DFT results

Calculations on HfTeSe [No. 156] with MACE-MPA-0 (machine-learned potential) (remark: doubtful: it includes the strain energy of another functional's geometry) yield an energy of mixing from HfSe2 and HfTe2 in the P-3m1 structure of 4.424 meV/atom.